| formula | symmetry | case | method | remark | result |
|---|---|---|---|---|---|
| yttrium gallium nitride (YGaN₂) | P3m1 | ε_biax = -1% in the (0001) plane | DFT-PBEsol | - | Voigt–Reuss–Hill shear modulus 35.98 GPa; polycrystalline Young's modulus (Hill) 99.10 GPa; elastic stiffness coefficient c11 195.6 GPa; elastic stiffness coefficient c12 93.26 GPa; elastic stiffness coefficient c13 108.5 GPa |
| ZnSiN₂ | P3m1 | - | PET-OMAD-S+D3(BJ) (machine-learned potential) | doubtful | κ_l,avg (300 K) 59.59 W/(m·K); κ_ph(300 K) perpendicular to the c axis 66.22 W/(m·K); κ_L along the c axis at 300 K 46.33 W/(m·K); mean phonon thermal conductivity κ_ph at 300 K, excluding phonon-isotope scattering 69.05 W/(m·K) |
| PtCuAl₂ intermetallic | P3m1 | - | PET-MAD-S 1.6 (machine-learned potential) | - | bulk elastic modulus 124 GPa |
| B1 CaSe | - | - | GLLB-SC | - | directionally averaged hole effective mass (harmonic mean) 0.476 m₀ |